monoclinic HfO2 in P21/c, #14, substitutional phosphorus on the oxygen site (PO), O site surrounded by 3 Hf atoms averaging 2.08 Å away, m_tot(q = 0) = 1 μB, m_tot(q = -1) = 0 μB | DFT-r2SCAN (remark: one charge is never the lowest (negative U); the host also self-traps holes; such energies were too low in their lab check) | vertical emission energy for radiative capture of a hole by the defect in charge state -1: 1.67 eV | vertical absorption energy for exciting a valence band electron to the defect at charge 0: 3.46 eV